DFT results

With r2SCAN, we obtain for CrO6OsPb (P312) a Bader partial charge averaged over Pb sites of 1.61 e, a Bader partial charge averaged over Cr sites of 1.97 e, a Bader partial charge averaged over Os sites of 2.62 e and a Bader partial charge averaged over O sites of -1.03 e.

Calculations on As2KO6Rb (C2/c) with r2SCAN yield a Bader partial charge averaged over Rb sites of 0.89 e, a Bader partial charge averaged over K sites of 0.89 e, a Bader partial charge averaged over As sites of 2.77 e and a Bader partial charge averaged over O sites of -1.22 e.

With r2SCAN, we obtain for Ba4InIr3O12 (C2/m) a Bader partial charge averaged over Ba sites of 1.62 e, a Bader partial charge averaged over In sites of 2.03 e, a Bader partial charge averaged over Ir sites of 1.74 e and a Bader partial charge averaged over O sites of -1.14 e.

With r2SCAN, we obtain for BMnW (Pnma) a Bader partial charge averaged over W sites of 0.76 e, a Bader partial charge averaged over Mn sites of 0.35 e and a Bader partial charge averaged over B sites of -1.11 e.

Calculations on C8H7Cl4N2O2 (P2_1/m) with r2SCAN+rVV10 yield a Bader partial charge averaged over C sites of 0.42 e, a Bader partial charge averaged over H sites of 0.34 e, a Bader partial charge averaged over O sites of -1.22 e, a Bader partial charge averaged over N sites of -1.29 e and a Bader partial charge averaged over Cl sites of -0.18 e.

Calculations on Ag2Br2Cl2Zn (Pmn2_1) with r2SCAN+rVV10 yield a Bader partial charge averaged over Ag sites of 0.53 e, a Bader partial charge averaged over Zn sites of 1.10 e, a Bader partial charge averaged over Br sites of -0.49 e and a Bader partial charge averaged over Cl sites of -0.59 e.

With r2SCAN, we obtain for Cd2O4Pt (Pbam) a Bader partial charge averaged over Cd sites of 1.30 e, a Bader partial charge averaged over Pt sites of 1.59 e and a Bader partial charge averaged over O sites of -1.04 e.

Calculations on AuPdZnZr (F-43m) with r2SCAN yield a Bader partial charge averaged over Zr sites of 1.79 e, a Bader partial charge averaged over Pd sites of -0.89 e, a Bader partial charge averaged over Au sites of -1.19 e and a Bader partial charge averaged over Zn sites of 0.29 e.

With r2SCAN, we obtain for TlAgRuF6 (C2) a Bader partial charge averaged over Tl sites of 0.94 e, a Bader partial charge averaged over Ag sites of 0.81 e, a Bader partial charge averaged over Ru sites of 2.19 e and a Bader partial charge averaged over F sites of -0.66 e.

Calculations on Ca2LaIrO6 (P21/c) with r2SCAN yield a Bader partial charge averaged over Ca sites of 1.59 e, a Bader partial charge averaged over La sites of 2.09 e, a Bader partial charge averaged over Ir sites of 2.06 e and a Bader partial charge averaged over O sites of -1.22 e.

With r2SCAN, we obtain for Al3IrZr2 (R-3m) a Bader partial charge averaged over Zr sites of 1.27 e, a Bader partial charge averaged over Ir sites of -4.12 e and a Bader partial charge averaged over Al sites of 0.53 e.

Calculations on Au3Mg2Pd3 (Pmmm) with r2SCAN yield a Bader partial charge averaged over Mg sites of 1.63 e, a Bader partial charge averaged over Pd sites of -0.47 e and a Bader partial charge averaged over Au sites of -0.61 e.

Calculations on CuHfRhZr (Amm2) with r2SCAN yield a Bader partial charge averaged over Hf sites of 1.53 e, a Bader partial charge averaged over Zr sites of 1.50 e, a Bader partial charge averaged over Rh sites of -1.80 e and a Bader partial charge averaged over Cu sites of -1.23 e.

With r2SCAN+rVV10, we obtain for C16H26Cl2CoN2O2 (P-1) a Bader partial charge averaged over N sites of -1.22 e, a Bader partial charge averaged over H sites of 0.14 e, a Bader partial charge averaged over Co sites of 1.32 e, a Bader partial charge averaged over C sites of 0.08 e, a Bader partial charge averaged over O sites of -1.18 e and a Bader partial charge averaged over Cl sites of -0.73 e.

Calculations on Ca4Ga3Al (Pmm2) with r2SCAN yield a Bader partial charge averaged over Ca sites of 1.33 e, a Bader partial charge averaged over Ga sites of -1.53 e and a Bader partial charge averaged over Al sites of -0.71 e.

With r2SCAN+rVV10, we obtain for CeNp2Se6Tl2 (C2/m) a Bader partial charge averaged over Tl sites of 0.58 e, a Bader partial charge averaged over Ce sites of 1.83 e, a Bader partial charge averaged over Np sites of 1.82 e and a Bader partial charge averaged over Se sites of -1.10 e.

Calculations on PdAg2Au2 (P-1) with r2SCAN yield a Bader partial charge averaged over Pd sites of -0.06 e, a Bader partial charge averaged over Ag sites of 0.20 e and a Bader partial charge averaged over Au sites of -0.18 e.

With r2SCAN, we obtain for La2Ir4ZnSb3 (P-4m2) a Bader partial charge averaged over La sites of 1.62 e, a Bader partial charge averaged over Ir sites of -1.13 e, a Bader partial charge averaged over Zn sites of 0.35 e and a Bader partial charge averaged over Sb sites of 0.31 e.

Calculations on K2O2Se2U (C2/m) with r2SCAN yield a Bader partial charge averaged over K sites of 0.85 e, a Bader partial charge averaged over U sites of 2.57 e, a Bader partial charge averaged over O sites of -1.03 e and a Bader partial charge averaged over Se sites of -1.10 e.

With r2SCAN, we obtain for InSbO4 (I41md) a Bader partial charge averaged over In sites of 2.05 e, a Bader partial charge averaged over Sb sites of 3.07 e and a Bader partial charge averaged over O sites of -1.28 e.

Calculations on Fe2Hf3Zr4 (P-1) with r2SCAN yield a Bader partial charge averaged over Hf sites of 0.54 e, a Bader partial charge averaged over Zr sites of 0.51 e and a Bader partial charge averaged over Fe sites of -1.84 e.

With r2SCAN, we obtain for AgMgGaF6 (P-31c) a Bader partial charge averaged over Ag sites of 0.84 e, a Bader partial charge averaged over Mg sites of 1.79 e, a Bader partial charge averaged over Ga sites of 2.19 e and a Bader partial charge averaged over F sites of -0.80 e.

Calculations on HfScSe3 (C2/m) with r2SCAN yield a Bader partial charge averaged over Sc sites of 1.71 e, a Bader partial charge averaged over Hf sites of 1.98 e and a Bader partial charge averaged over Se sites of -1.23 e.

With r2SCAN+U, we obtain for La3PuO6Cl3 (P21) a Bader partial charge averaged over La sites of 2.20 e, a Bader partial charge averaged over Pu sites of 2.61 e, a Bader partial charge averaged over O sites of -1.16 e and a Bader partial charge averaged over Cl sites of -0.75 e.